Simulation summary

- sixth transition state in the aqueous cleavage of the Si-N bond of Si(NH2)2(OH)-NHSiH3 (a cluster model of silicon nitride) by H3PO4, 4 further explicit waters, etchant at 1 mol/L, associative path; at this point: Si-N breaks: B3LYP-D4/C-PCM distance between the central Si and the leaving N 2.823 Å, imaginary-mode frequency νi (magnitude) 65 1/cm
- the first intermediate in the aqueous cleavage of the Si-N bond of Si(NH2)3-NH2 (a cluster model of silicon nitride) by HF, 1 further explicit water, etchant at 1 mol/L, associative path; at this point: adduct: B3LYP-D4/C-PCM distance between the central Si and the leaving N 1.766 Å, silicon–fluorine distance in the new bond 1.716 Å, bond angle between the newly attached and departing groups 92 degrees
- the fourth transition state in the aqueous cleavage of the Si-N bond of SiF3-NHSi(CH3)3 (a cluster model of SiCN) by HF2⁻, 3 further explicit waters, etchant at 1 mol/L, associative path; at this point: Si-N breaks and H transfer: B3LYP-D4/C-PCM distance between the central Si and the leaving N 3.267 Å, imaginary-mode frequency νi (magnitude) 50 1/cm
- the second transition state in the aqueous cleavage of the Si-N bond of SiF3-N(SiH3)2 (a cluster model of silicon nitride) by HF2⁻, 4 further explicit waters, etchant at 1 mol/L, associative path; at this point: Si-F forms and H transfer: B3LYP-D4/C-PCM distance between the central Si and the leaving N 1.762 Å, imaginary-mode frequency νi (magnitude) 114 1/cm, r(Si–F, forming) 2.362 Å, angle θ between the incipient bond and the bond to the leaving group (LG) 179 degrees
- the first transition state in the aqueous cleavage of the Si-N bond of Si(OH)3-NHSi(OH)3 (a cluster model of silicon nitride) by OH⁻ with N(CH3)4⁺, 3 further explicit waters, etchant at 1 mol/L, its parts already together, associative path; at this point: Si-O forms and H transfer: B3LYP-D4/C-PCM distance between the central Si and the leaving N 1.741 Å, imaginary-mode frequency νi (magnitude) 535 1/cm, r(Si–O, forming) 1.937 Å, angle θ between the incipient bond and the bond to the leaving group (LG) 89 degrees
- the first intermediate in the aqueous cleavage of the Si-N bond of Si(NH2)(OH)2-NHSiH3 (a cluster model of silicon nitride) by F⁻ with NH4⁺, 3 further explicit waters, etchant at 1 mol/L, its parts already together, associative path; at this point: adduct: B3LYP-D4/C-PCM distance between the central Si and the leaving N 1.745 Å, silicon–fluorine distance in the new bond 1.776 Å, bond angle between the newly attached and departing groups 88 degrees
- the second intermediate in the aqueous cleavage of the Si-N bond of Si(NH2)F2-N(SiH3)2 (a cluster model of silicon nitride) by F⁻ with NH4⁺, 3 further explicit waters, etchant at 1 mol/L, its parts already together, associative path; at this point: adduct: B3LYP-D4/C-PCM distance between the central Si and the leaving N 1.732 Å
- the first intermediate in the aqueous cleavage of the Si-N bond of SiF3-NHSiH3 (a cluster model of silicon nitride) by OH⁻, 6 further explicit waters, etchant at 1 mol/L, associative path; at this point: adduct: B3LYP-D4/C-PCM distance between the central Si and the leaving N 1.742 Å, silicon–oxygen distance in the new bond 1.667 Å, bond angle between the newly attached and departing groups 125 degrees
- third transition state for Si–N bond cleavage by aqueous OH⁻ in the silicon nitride cluster model SiF3-N(SiH3)2, 6 further explicit waters, etchant at 1 mol/L, associative path; at this point: 3 H transfers: B3LYP-D4/C-PCM distance between the central Si and the leaving N 1.921 Å, imaginary-mode frequency νi (magnitude) 576 1/cm
- fifth intermediate in the aqueous cleavage of the Si-N bond of Si(NH2)2(OH)-NHSiH3 (a cluster model of silicon nitride) by H3PO4, 6 further explicit waters, etchant at 1 mol/L, associative path; at this point: adduct: B3LYP-D4/C-PCM distance between the central Si and the leaving N 1.968 Å
- second intermediate formed during Si–N scission of SiF3-NHSiF3 (Si3N4 cluster model) by aqueous H3PO4, 3 further explicit waters, etchant at 1 mol/L, associative path; at this point: adduct: B3LYP-D4/C-PCM distance between the central Si and the leaving N 1.784 Å
- the reactant complex of the gas-phase protolysis Si(CH3)3(N(CH3)2) + CH3CH2OH → Si(CH3)3(OCH2CH3) + HN(CH3)2, singlet: ωB97X-D3(BJ) d(Si–N) for the bond broken by the reaction 1.75 Å, Si-N Mayer bond order (bond broken by the reaction) 0.96, d(H–O) for the bond broken by the reaction 0.98 Å, H-O Mayer bond order (bond broken by the reaction) 0.95, distance between the Si and O atoms that become bonded in the reaction 3.75 Å, Mayer bond order of the Si–O bond formed in the reaction 0.00
- first-formed intermediate in the aqueous reaction of H2F3⁻ with the SiCN model cluster Si(CH3)2(NH2)-NHSiH3 that breaks the silicon–nitrogen bond, 3 further explicit waters, etchant at 1 mol/L, associative path; at this point: adduct: B3LYP-D4/C-PCM distance between the central Si and the leaving N 1.764 Å, silicon–fluorine distance in the new bond 1.759 Å, bond angle between the newly attached and departing groups 89 degrees
- TS2 for cleavage of the Si–N bond of Si(NH2)2(OH)–NHSiH3 (silicon nitride cluster model) by aqueous HF, 1 further explicit water, etchant at 1 mol/L, associative path; at this point: 2 H transfers: B3LYP-D4/C-PCM distance between the central Si and the leaving N 1.921 Å, imaginary-mode frequency νi (magnitude) 531 1/cm